Computed values

When intermetallic Sc3Mg4Au4 (Immm) is calculated with r2SCAN, the calculated band gap with spin-orbit coupling is 0.00 eV. When intermetallic Nb2V3Ni (P6_3/mmc) is calculated with r2SCAN, the nearest neighbours (V–V) is 2.41 Å, the nearest neighbours (V–Ni) is 2.52 Å and the nearest neighbours (Nb–Ni) is 2.89 Å. We ran r2SCAN on intermetallic BaAg2Sn2 (P4/nmm) and found that its wavelength (dip in reflectance) is 520 nm and its reflectance (dip in reflectance) is 35 %. When TiAl3-type Pd3In (I4/mmm) is calculated with r2SCAN, the absorption of a small sphere in water (400 to 700 nm) is 20 μm²/μm³ and the absorption of a small sphere in water (700 to 1350 nm) is 5.1 μm²/μm³.